Simulation summary

Q: What does DFT-r2SCAN give for an O atom (bonded to 2 In, 1 Ga and 1 Zn; 3.20 Å from the defect) at interstitial H (charge +1; as a hydroxyl; nearest metals Zn at 2.5 Å, In at 2.6 Å, Zn at 2.6 Å, In at 2.8 Å and In at 3.0 Å) in amorphous InGaZnO4 with a low mass density of 4.75 g cm⁻³ (remark: such values missed their lab check; a learned potential made the glass)?
A: The NQCC C_Q for ¹⁷O is -1.69 MHz and the η_Q is 0.84.